Q: What does CCSD(T)//ωB97X-D3(BJ) give for the gas-phase dissociative electron attachment e⁻ + phenol → C6H5O⁻ (SMILES Oc1[c]cccc1) + H (remark: not checked against measurements)?
A: The thermodynamic threshold (T = 0 K) is 3.10 eV.